Calculated properties

Bi4As2Se3 (space group P-3m1), Cl on Se's site; the study of a defect (r²SCAN+rVV10, against HSE06's band edges); formation energy of the defect with the Fermi level at mid-gap, under growth conditions that favour it -0.16 eV
(111) K2Cd3Te4 surface (space group Pm); r²SCAN+rVV10; specific surface energy 0.34 J m-2
BeSiN2 (space group Pna21), interstitial F; r²SCAN, against HSE06's band edges; donor transition level below the conduction band minimum 3.56 eV; acceptor level position above Ev 2.36 eV; ionisation energy of the defect's deepest level with respect to the closer band edge 2.36 eV
CsHg4 (space group I4/mmm); r²SCAN+rVV10; formation enthalpy -0.23 eV/atom
EuAg12Cd5Sn5SiTe12Se12 (space group C2); r²SCAN+rVV10; modulus of rigidity 12 GPa; Young modulus 33 GPa
TiTaPd6 (space group P6_3/mmc); DFT (r2SCAN); mass density 11.99 g/cm^3; crystal binding energy relative to isolated atoms 5.18 eV/atom; total density of states (TDOS) at EF 0.343 per eV per atom
SrPbSIF (space group P4/nmm); optB86b-vdW; mass density 5.56 g/cm^3; energy relative to competing phases 43 meV atom⁻¹
melilite-type Ca2ZnSi2O7; hybrid DFT (HSE06); calculated Eg (direct) 6.26 eV
Ca7Cu8NiO16 (space group Fmm2); r²SCAN+U; formation enthalpy -1.88 eV/atom
Y3Si4 (space group Cmcm); r²SCAN+rVV10; modulus of rigidity 60 GPa; Young modulus 144 GPa
CaBi7V8O32 (space group P1), no spin; DFT (r2SCAN); V/N 13.2 Å3/atom
CaCu2Se2 (space group P-3m1); DFT (r2SCAN); calculated Eg 1.17 eV
CuAlSiTe4 (space group I-4); r²SCAN+rVV10; mass density 5.24 g/cm^3; energy relative to competing phases 1 meV atom⁻¹; crystal binding energy relative to isolated atoms 3.51 eV/atom; vs expt.: CuAlSiTe4 (tetragonal): density = 4.86 g/cm³ (calculated from X-ray cell)
TaPd8Cu6 (space group P-31m); DFT (r2SCAN); mass density 11.30 g/cm^3; energy relative to competing phases 142 meV atom⁻¹; crystal binding energy relative to isolated atoms 4.36 eV/atom; total density of states (TDOS) at EF 0.66 per eV per atom
Si3CO4 (space group Cmcm); DFT (r2SCAN); V/N 12.0 Å3/atom
Cu2BeGeSe4 (space group I-4); hybrid DFT (HSE06); calculated Eg (direct) 1.49 eV; bandgap calculated with spin–orbit coupling (SOC) 1.33 eV
BaAcSiO3N (space group Pnma); DFT (r2SCAN); calculated Eg (direct) 3.52 eV
Tl(OH)F2·H2O (space group Cm); r²SCAN+rVV10; modulus of rigidity 25 GPa; Young modulus 67 GPa
(10-17) MgZrAs2 surface (space group R-3m); DFT (r2SCAN); vacuum work function 4.25 eV
Al3SbTe2Se (space group Cmc2_1); r²SCAN+rVV10; V/N 29.9 Å3/atom
SrMnSiO5 (space group P-1), (110) surface; DFT (r2SCAN); valence band maximum below the vacuum level 6.44 eV
PbIn32Sn8S31 (space group P1); HSEsol; formation enthalpy -0.56 eV/atom
(011) Ni26Pt4Au2GaGe30B surface (space group Pm), slab: large; DFT (r2SCAN); r2SCAN Ead(H2O) -0.67 eV; r2SCAN Ead(NH3) -1.10 eV; H2O adsorption energy minus NH3 adsorption energy with the r2SCAN meta-GGA functional 0.43 eV
As15Te2S16Br15 (space group P1), treated as non-magnetic; HSE06+D3; V/N 24.4 Å3/atom
BaZr4Tc3As (space group P4/nmm); DFT (r2SCAN); formation enthalpy -0.60 eV/atom
(11-20) BeAl2O4 surface (space group R-3); DFT (r2SCAN); specific surface energy 1.68 J m-2
AgMgBeAlTe4 (space group P3m1); hybrid DFT (HSE06); calculated Eg (direct) 0.73 eV
TaPtSi (space group Pnma); DFT (r2SCAN); V/N 15.1 Å3/atom
ZnGaGeN3 (space group Cc), O on N's site; a hydrogen-like model (on r²SCAN+rVV10's band mass) (remark: a hydrogen-like estimate); dopant donor ionisation energy from the conduction-band edge 0.03 eV; ionisation energy of the defect's deepest level with respect to the closer band edge 0.03 eV
Ba2Ni9B6 (space group R-3m); DFT (r2SCAN); formation enthalpy -0.21 eV/atom
Ta7W (space group Pm-3); r²SCAN+rVV10; B0 220 GPa
Sc3CNCl2 (space group R3m); r²SCAN+rVV10; exfoliation energy per unit area 17.3 meV Å⁻²